Simulation summary

[ωB97M-V//ωB97X-D3(BJ)] the gas-phase dissociation CoHF → CoF + H (remark: not checked against measurements; a ground state's spin is unsure; spin-contaminated): bond cleavage energy at 0 K = 2.88 eV
[rev-vdW-DF2] Cu_4 cluster on the clean wurtzite ZnO(10-10) surface, best structure from the search, no reaction with the substrate (remark: the same calculation in r2SCAN+rVV10 missed its lab check; the flat form isn't level): Eb = [n E_adatom/slab − E_cluster/slab − (n − 1) E_slab]/n = 0.77 eV, E_(N−1) + E1 − EN (adsorbed clusters and isolated adatom) = 1.06 eV, E_f/atom, referenced to the bulk metal = 1.04 eV, cohesive energy per atom of the adsorbed cluster, including its bonding to the surface, vs. free atoms (positive = bound) = 2.55 eV, E_2 + E_2 − EN (adsorbed clusters, N the total number of atoms) = 0.72 eV
[r²SCAN+rVV10//rev-vdW-DF2] SiH₂N(CH₃)₂* → SiHN(CH₃)₂* + H* on Mo(321) (remark: the same calculation in rev-vdW-DF2 missed its lab check): Ea from the adsorbed reactant = 0.10 eV
[ωB97X-D3(BJ)] gaseous SnCl2Br, name: bromodichlorotin: harmonic vibrational wavenumber (mode 1 of 6, in increasing order) = 81 cm-1, harmonic vibrational wavenumber (mode 2 of 6, in increasing order) = 96 cm-1, harmonic vibrational wavenumber (mode 3 of 6, in increasing order) = 116 cm-1, harmonic vibrational wavenumber (mode 4 of 6, in increasing order) = 266 cm-1, harmonic vibrational wavenumber (mode 5 of 6, in increasing order) = 374 cm-1, harmonic vibrational wavenumber (mode 6 of 6, in increasing order) = 384 cm-1